First-principles data

Task: estimate the r2SCAN result for W diffusion in bulk bcc Mo (remark: this method missed its lab check).
Answer: migration energy of the W–vacancy pair on Mo sites 1.65 eV